Simulation summary

[ωB97M-V/SMD//B3LYP-D4] silicon nitride wet-etch step in which aqueous H3O⁺ breaks the Si-N bond of the model cluster Si(NH2)(OH)2-NHSiH3 by acid hydrolysis, 3 further explicit waters, etchant at 1 mol/L, associative path (remark: this method missed its lab check; ωB97M-V's Si-N barriers are far below those from measured etch rates): ΔG‡ at 25 °C (maximum rise in G from the reactants or any prior minimum) = 19.1 kJ/mol, log10 of the reaction rate per bond in 1/s from the Eyring equation at 25 °C with 1 M etchant = 9.5
[PBE0-D3(BJ)/SMD//B3LYP-D4] the aqueous cleavage of the Nb-N bond of NbO(OH)2-NHNbO(OH)2 (a cluster model of the oxidised surface of a nitride of Nb) by water, 3 further explicit waters, in pure water, hydrolysis (remark: this method missed its lab check; the metal has fewer neighbors than in many solids, so may react far more easily than its film; the metal may hold too few waters; ωB97M-V's barriers on metals are below measured ones; forms with a further bridge, which can be much lower, were left out): ΔG‡ at 25 °C (maximum rise in G from the reactants or any prior minimum) = 27.0 kJ/mol, log10 of the Eyring rate constant per bond (s⁻¹) in pure water at 25 °C = 8.1
[r2SCAN-D4/SMD//B3LYP-D4] aqueous oxidation of the Si-H bond of Si(SiH3)(CH3)(OH)-H (a cluster model of silicon with carbon) by peracetic acid, 3 further explicit waters, etchant at 1 mol/L, multistep oxidation (remark: this method missed its lab check; a lower path may exist): ΔG‡ at 25 °C (maximum rise in G from the reactants or any prior minimum) = 87.7 kJ/mol, log10 of the reaction rate per bond in 1/s from the Eyring equation at 25 °C with 1 M etchant = -2.6
[DLPNO-CCSD(T)/CBS//B3LYP-D4 plus ωB97M-V/SMD solvation] Si–Si bond rupture in aqueous medium with HF2⁻ as the etching species (silicon represented by the cluster SiH2(OH)–SiH3), 3 further explicit waters, etchant at 1 mol/L, associative path (remark: this method missed its lab check): ΔG‡ at 25 °C (maximum rise in G from the reactants or any prior minimum) = 70.6 kJ/mol, log10 of the reaction rate per bond in 1/s from the Eyring equation at 25 °C with 1 M etchant = 0.4
[ωB97M-V/C-PCM//B3LYP-D4] Si–N bond cleavage by HF together with H3O⁺ in the silicon nitride cluster model Si(NHSiH3)2(OH)-NHSiH3 in aqueous solution, 3 further explicit waters, etchant at 1 mol/L, its parts already together, associative path (remark: this method missed its lab check; ωB97M-V's Si-N barriers are far below those from measured etch rates): ΔG‡ at 25 °C (maximum rise in G from the reactants or any prior minimum) = 26.5 kJ/mol, log10 of the reaction rate per bond in 1/s from the Eyring equation at 25 °C with the preassociated etchant complex at 1 M = 8.2
[ωB97M-V/C-PCM//B3LYP-D4] Ge–Ge bond scission in Ge(GeH3)(OH)2-GeH3 (Ge cluster model) by aqueous HF2⁻ in the presence of NH4⁺, 3 further explicit waters, etchant at 1 mol/L, its parts already together, direct path with no adduct (remark: this method missed its lab check; ωB97M-V's barriers for Ge and SiGe are far above those from measured etch rates): ΔG‡ at 25 °C (maximum rise in G from the reactants or any prior minimum) = 127.8 kJ/mol, log10 of the reaction rate per bond in 1/s from the Eyring equation at 25 °C with the preassociated etchant complex at 1 M = -9.6
[r2SCAN-D4/SMD//B3LYP-D4] aqueous SiH3-F + H2O reaction (Si–F cleavage assisted by HF), 3 further explicit waters, etchant at 1 mol/L, associative path (remark: this method missed its lab check): ΔG‡ at 25 °C (maximum rise in G from the reactants or any prior minimum) = 56.5 kJ/mol, log10 of the reaction rate per bond in 1/s from the Eyring equation at 25 °C with 1 M etchant = 2.9
[ωB97M-V/SMD//B3LYP-D4] water attack on cluster-modeled SiCN (Si(CH3)(NH2)2-NHSiH3) with Si-N bond rupture in aqueous solution, 3 further explicit waters, in pure water, associative path (remark: this method missed its lab check; ωB97M-V's Si-N barriers are far below those from measured etch rates): ΔG‡ at 25 °C (maximum rise in G from the reactants or any prior minimum) = 76.5 kJ/mol, log10 of the Eyring rate constant per bond (s⁻¹) in pure water at 25 °C = -0.6